Calculated properties

Calculations on one K atom on a free-standing trigonal-prismatic (1H) MoS₂ monolayer lacking one S atom in the upper face and the S atom directly beneath it (at the relaxed adatom position) with r2SCAN+rVV10 yield a shortest K-S distance of 3.48 Å.
Calculations on Al on Ti's site next to interstitial H in anatase TiO2 (I41/amd) (charge +1, spin 1/2, about Cs symmetry, nucleus: Ti with 6 O at 1.85 to 2.08 Å, 2.08 Å from the atom with the most spin) with HSE06 (remark: a lower, rearranged state exists) yield an isotropic ⁴⁷Ti hyperfine coupling a of 3.20 MHz, an axial ⁴⁷Ti hyperfine coupling b (A∥ = a + 2b) of -0.20 MHz, a quadrupole coupling eQVzz/h of ⁴⁷Ti of 20.8 MHz, a field-gradient asymmetry η of 0.07, a net spin on the atom (in its Voronoi cell) of -0.022 electrons and a net s spin on the atom (in its PAW sphere) of -0.001 electrons.
Calculations on a hydroxyl's O at interstitial H (charge +1) in amorphous indium gallium oxide with an atomic In:Ga ratio of 1:2 with LAK on r2SCAN geometries (remark: such values missed their lab check; a learned potential made the glass; some sites aren't minima in HSE06; some sites include a lasting rearrangement of the glass) yield a size of the quadrupole coupling C_Q of ¹⁷O (mean over 32 sites) of 5.75 MHz, a size of the quadrupole coupling C_Q of ¹⁷O (lowest of 32 sites) of 3.26 MHz, a size of the quadrupole coupling C_Q of ¹⁷O (highest of 32 sites) of 7.94 MHz, a scatter (1σ) of the size of the quadrupole coupling C_Q of ¹⁷O (over 32 sites) of 1.14 MHz, a size of the quadrupole coupling C_Q of ¹⁷O (mean over the 7 sites where it's bonded to 2 Ga) of 6.38 MHz and a size of the quadrupole coupling C_Q of ¹⁷O (mean over the 7 sites where it's bonded to 2 In and 1 Ga) of 4.58 MHz.
Calculations on the tin–nitrogen complex (SnIn–NO) in bixbyite In₂O₃ (Ia3̄, cubic) (charge +1, spin 1/2, on the In site with 6 O at a mean 2.18 Å, about C1 symmetry, nucleus: N with 1 Sn at 2.12 Å and 3 In at 2.17 to 2.51 Å, part of the defect and with the most spin) with r2SCAN on HSE06 geometries yield a quadrupole coupling eQVzz/h of ¹⁴N of 4.78 MHz and a net spin on the atom (in its Voronoi cell) of 0.802 electrons.
With binary-encounter-Bethe (BEB) theory on G0W0 levels//ωB97X-D3(BJ), we obtain for gaseous Ni(MeCp) (name: (methylcyclopentadienyl)nickel) (remark: not checked against measurements) a total electron-impact ionization cross section at 8 eV of 0.217 Å², a total electron-impact ionization cross section at 10 eV of 1.01 Å², a total electron-impact ionization cross section at 12 eV of 1.95 Å², a total electron-impact ionization cross section at 15 eV of 4.03 Å², a total electron-impact ionization cross section at 20 eV of 7.97 Å² and a total electron-impact ionization cross section at 30 eV of 13.7 Å².
Calculations on the yttrium–niobium complex (YZr–NbZr) in monoclinic O₂Zr (charge +1, spin 1/2, about C1 symmetry, nucleus: Zr with 7 O at 2.07 to 2.19 Å, 2.19 Å from the atom with the most spin) with r2SCAN on HSE06 geometries (remark: the isotropic part is numerically unsure by about 3 MHz; the isotropic part lacks core polarization; in a test radical the isotropic part was over 25% off the all-electron value) yield an isotropic ⁹¹Zr hyperfine coupling a of 9.32 MHz.
With RPBE//r2SCAN+rVV10, we obtain for the reaction N-H* + Ta(NtBu)(NEt2)3 → N-Ta(NHtBu)(NEt2)3* (addition across a double bond) on β-Si₃N₄(0001) slab with 6.0 NH₂ and 6.0 NH surface sites per nm² (in-plane supercell area of 1.50 nm²) (remark: not checked against measurements) an adsorption energy before reaction (negative if bound) of 0.61 eV, a reaction energy (from the separated reactants to the product) of 3.25 eV and a reaction energy (from the separated reactants to the product, at the best site found) of 2.57 eV.
Calculations on one Ca atom on free-standing monolayer 1T-TiS2 with one S vacancy in the upper face (where it lands from above, in a periodic sheet of 47 atoms) with r2SCAN+rVV10 yield a work function (on the atom's side) of 4.66 eV.
With ωB97M-V//ωB97X-D3(BJ), we obtain for gaseous Co(SiCl3)(CO)3 an energy of the triplet relative to the singlet of 14.6 kJ/mol.
With PBEsol on r2SCAN geometries, we obtain for vacancy-mediated silver diffusion in NbSi₂ (P6₂22, hexagonal) (on the Si sublattice, in a pair with one Si vacancy) (remark: the same calculation in r2SCAN missed its lab check) an activation energy of diffusion at a fixed vacancy concentration of 0.74 eV.
With r2SCAN+rVV10, we obtain for a Zr atom (bonded to 4 Cl, and to 2 F of the surface) of intact adsorbed ZrCl4 on AlN(0001) with 0.75 F per top-layer Al atom (coverage = 1.00/nm2) (remark: the slab has an unscreened polarization field; a bond of the surface opens) a shortest bond length Zr-Cl of 2.30 Å, a longest bond length Zr-Cl of 2.66 Å, a shortest bond length Zr-F (to the surface) of 2.13 Å, a longest bond length Zr-F (to the surface) of 2.14 Å and a height above the adsorbate-free surface's top heavy atom of 1.4 Å.
Calculations on an O atom (bonded to 2 In and 2 Zn at 1.96 to 2.21 Å) in amorphous indium zinc oxide with an atomic In:Zn ratio of 1:3 (pristine, quenched model 5) with r2SCAN (remark: such values missed their lab check; a learned potential made the glass) yield a quadrupole coupling C_Q of ¹⁷O of -2.11 MHz and a field-gradient asymmetry η of 0.57.
Calculations on an O atom (bonded to 3 Ga; 2.86 Å from the defect) at an O vacancy holding one H (charge +1; as H on metal; the missing O was bonded to 3 Ga; nearest metals Ga at 1.8 Å, Ga at 1.9 Å, Ga at 2.2 Å, Ga at 3.6 Å and Ga at 3.8 Å) in amorphous indium gallium oxide with an atomic In:Ga ratio of 1:5 with r2SCAN (remark: such values missed their lab check; a learned potential made the glass) yield a quadrupole coupling C_Q of ¹⁷O of 5.88 MHz and a field-gradient asymmetry η of 0.30.
With PBEsol ΔSCF on r2SCAN+rVV10 geometries, we obtain for a Ta atom (in Cl4Ta; bonded to 4 Cl, and to 2 Co of the surface) of the adsorbed product of the step TaCl5 → TaCl4* + Cl* on adsorbate-free Co(0001) (coverage = 1.19/nm2) (remark: its lab check passed, but had no case like this; its calibration, in a metal, may not carry over; the product may have lower forms; about the mean of a spin-split line; less sure for a transition metal in a compound) a core-level Ta 4f7/2 binding energy (from the Fermi level, calibrated to one measured line) of 23.88 eV.
Calculations on the reaction Ta(NMe2)5 → Ta(NMe2)4* + NMe2* (dissociative adsorption) on bare Ge(100) with asymmetric dimers in a p(2×2) arrangement (A = 1.28 nm² per surface cell) with RPBE//r2SCAN+rVV10 (remark: r2SCAN+rVV10 missed its lab check on barriers) yield an activation barrier (from the adsorbed state) of 0.46 eV, a transition-state energy (relative to the separated reactants) of 1.43 eV, a reverse barrier of 0.99 eV and an overall barrier (largest rise from any state to a later one) of 1.43 eV.
With harmonic transition-state theory on optB88-vdW//rev-vdW-DF2, we obtain for Ir(acac)3(ads) → Ir(acac)2(ads) + acac(ads) on acac-precovered Ir(211) (1.1 acac/nm²) (1.82 nm² cell, acac: acetylacetonate) (remark: the same calculation in rev-vdW-DF2 missed its lab check on clean surfaces' barriers; DFT didn't follow the whole path; may be too fast, as any rise to the separated fragments isn't counted) a log10 of the forward rate constant in s⁻¹ (200 °C) of 0.9, a log10 of the forward rate constant in s⁻¹ (300 °C) of 3.1 and a log10 of the forward rate constant in s⁻¹ (400 °C) of 4.6.
With r2SCAN, we obtain for one impact of a neutral 50 eV Ar atom on amorphous SiO₂ with Si-CH₃ at a density of 4.1 nm⁻² (incident along the normal, on a line that passes 0.98 Å from H 1.2 Å above the top and 1.54 Å from H 1.4 Å above the top, slab at 0 K, at the moment of the greatest force on the projectile) (remark: not checked against measurements; one trajectory, not a mean; a learned potential made the glass) a potential energy (relative to the slab at rest and the projectile far away) of 10.43 eV.
Calculations on Be-doped GaSb (F-43m, 5.5×10²⁰ cm⁻³, 3.12% of Ga sites substituted) (neutral dopants in a periodic supercell, undoped r2SCAN+rVV10 lattice parameters) with r2SCAN (remark: not checked against measurements) yield a change from spin-orbit coupling in the Fermi level's depth in the band (undoped host with as many holes in rigid bands) of 0.173 eV.
Calculations on the recoil ejection of SiBr from the surface of bare buckled-dimer Si(100)-p(2×2) + Br (3.4 nm⁻²) (one run with SiBr recoiling as a unit at an initial 17.28 eV along the outward normal, bound to the surface by 3 Si–Si bonds, its Si starting 2.08 Å below the uppermost atom, 1.18 nm² supercell at 0 K) with r2SCAN molecular dynamics yield a kinetic energy of the SiBr along the normal (at 9.41 fs) of 16.33 eV, a kinetic energy of the SiBr along the normal (at 19.28 fs) of 14.23 eV, a kinetic energy of the SiBr along the normal (at 29.45 fs) of 12.11 eV, a kinetic energy of the SiBr along the normal (at 40.01 fs) of 10.95 eV, a kinetic energy of the SiBr along the normal (at 52.92 fs) of 9.91 eV and a kinetic energy of the SiBr along the normal (at 64.63 fs) of 9.10 eV.
Calculations on an O atom (bonded to 3 In; 3.18 Å from the defect) at an O vacancy (charge 0; the missing O was bonded to 2 Ga and 1 Zn; nearest metals Ga at 1.3 Å, Zn at 1.9 Å, Ga at 2.7 Å, Zn at 2.8 Å and In at 3.4 Å) in In-Ga-Zn oxide (amorphous, 2:1:2 metal atomic ratio) with HSE06 on r2SCAN geometries (remark: such values missed their lab check; a learned potential made the glass; includes a lasting rearrangement of the glass) yield a quadrupole coupling C_Q of ¹⁷O of 4.85 MHz.
Calculations on an O atom (bonded to 2 In and 1 Ga; 2.31 Å from the defect) at an O vacancy with one H 3.5 Å away (charge -1; as H on metal; the missing O was bonded to 1 In and 2 Ga; the metals nearest to the vacant site are In at 1.5 Å, Ga at 1.7 Å, In at 2.6 Å, Ga at 2.9 Å and Ga at 3.2 Å) in In-Ga-Zn oxide (amorphous, 1:2:1 metal atomic ratio) with HSE06 on r2SCAN geometries (remark: such values missed their lab check; a learned potential made the glass; metals trap two of the electrons, and in HSE06 such forms are almost never as stable as charge +1) yield a quadrupole coupling C_Q of ¹⁷O of 3.48 MHz.
Calculations on a Si atom (bonded to 3 O at 1.62 to 1.65 Å and 1 Si at 2.51 Å; 1.3 Å from the defect's centre; 5.3 Å into the amorphous SiO2 from the interface) at an O vacancy (charge 0; 4.5 Å into the amorphous SiO2 from the interface) in a stack of SiO2 on Si0.5Ge0.5(001) strained to Si with PBEsol ΔSCF on HSE06 geometries (remark: atoms' shifts narrowly missed their lab check; one small model of the interface; the alloy is an ordered stand-in; a final state kept from drawing electrons into an empty level; the frozen core made Si's shifts 12% too large in test molecules) yield a core-level Si 2p binding-energy shift (relative to the same atom without the defect) of -0.54 eV, an initial-state part of the Si 2p shift (relative to the same atom without the defect) of 0.02 eV and a final-state (screening) part of the Si 2p shift (relative to the same atom without the defect) of -0.56 eV.
With r2SCAN, we obtain for an In atom (bonded to 6 O at 2.07 to 2.28 Å) in In-Ga-Zn oxide (amorphous, 1:1:2 metal atomic ratio) (pristine, quenched model 7) (remark: such values missed their lab check, which had only other elements; a learned potential made the glass) a quadrupole coupling C_Q of ¹¹⁵In of 170 MHz and a field-gradient asymmetry η of 0.68.
With RPBE on r2SCAN geometries, we obtain for an extra P atom in amorphous TiSi (relaxed from the largest voids, mean over sites) (remark: the same calculation in r2SCAN missed its lab check; a learned potential made the glass; other atoms move most in some hops; single hops understate the barrier to diffusion) a barrier of the easiest single hop of 0.73 eV and a solution energy at the easiest hop's saddle (against bulk P) of 0.44 eV.
With r2SCAN+rVV10//rev-vdW-DF2, we obtain for SiCl₂SiCl₃ adspecies on the Si termination of Mo₅Si₃(110) (remark: the same calculation in rev-vdW-DF2 missed its lab check) a formation energy (against HCl(g), SiH4(g) and H2(g)) of -5.84 eV.
With rev-vdW-DF2, we obtain for the reaction Al(dmap)I2* → Al(dmap)I* + I* on Al/Cu-terminated η2-CuAl(001) (axes b < c < a) (dmap: 1-dimethylamino-2-propoxide) (remark: this method puts whole depositions too far uphill) a reaction energy (each species adsorbed separately) of -0.21 eV.
With RPBE//rev-vdW-DF2, we obtain for the elementary step cyclo[C(CH₂CH₃)(SiI₂)CHCHCHCH]* → cyclo[C(CH₂CH₃)(SiI)CHCHCHCH]* + I* on the Co/Si-terminated CoSi₂(110) surface (remark: the top lies below the separated reactants or products) an activation barrier from the adsorbed reactant of -0.09 eV.
With RPBE//rev-vdW-DF2, we obtain for TaBr₅(g) + (9/2) SiH₂Cl₂(g) = TaSi₂(s) + (5/2) SiBr₂(g) + 9 HCl(g) (remark: this method missed its lab check, putting depositions too far uphill) an electronic reaction energy of 8.44 eV, a reaction free energy with each gas at 1 bar (200 °C) of 4.35 eV, a reaction free energy with each gas at 1 bar (300 °C) of 3.56 eV and a reaction free energy with each gas at 1 bar (400 °C) of 2.76 eV.
With r2SCAN, we obtain for an O atom (bonded to 3 Ga; 3.84 Å from the defect) at interstitial H (charge -1; as H on metal; nearest metals Ga at 1.5 Å, Ga at 2.6 Å, Ga at 2.6 Å, Ga at 2.7 Å and Ga at 3.4 Å) in a-Ga₂O₃ (remark: such values missed their lab check; a learned potential made the glass; usually not the lowest form at this charge) a quadrupole coupling C_Q of ¹⁷O of 5.83 MHz and a field-gradient asymmetry η of 0.54.
With DD-PBE0 on HSE06 geometries, we obtain for a sulfur-on-carbon substitution (SC) in 4H-CSi (4H polytype, charge +1, spin 1/2, on the hexagonal site of C, about Cs symmetry, nucleus: C with 4 Si at 1.84 to 1.89 Å, 1.84 Å from the atom with the most spin) an isotropic ¹³C hyperfine coupling a of 35.0 MHz, an axial ¹³C hyperfine coupling b (A∥ = a + 2b) of 0.75 MHz and a net spin on the atom (in its Voronoi cell) of 0.027 electrons.
With r2SCAN, we obtain for vacancy-mediated molybdenum diffusion in SiTi (Pnma, orthorhombic) (on the Ti site, paired with a V_Ti, axes b < c < a, rich limits from the pure elements or spontaneous vacancy formation, competing phases ignored) (remark: this method missed its lab check; diffusion in real samples may be far faster) an activation energy of diffusion with equilibrium vacancies (Ti-rich) of 7.05 eV and an activation energy of diffusion with equilibrium vacancies (Si-rich) of 5.44 eV.
Calculations on SiH₂I₂* → SiHI₂* + H* on the Si-terminated NiSi₂(111) surface with 7.8 CO/nm² preadsorbed (in-plane cell area 1.15 nm²) with optB88-vdW//rev-vdW-DF2 (remark: the same calculation in rev-vdW-DF2 missed its lab check on clean surfaces' barriers; the layer has a lower arrangement that the search missed; the surface itself rearranges; counts from the reactant's rearranged layer; the top may be too high, as its layer is in a higher form than the reactant's; the layer is metastable; it binds differently on the clean surface) yield an energy of the transition state less that on the clean surface, both relative to the gas of 0.36 eV.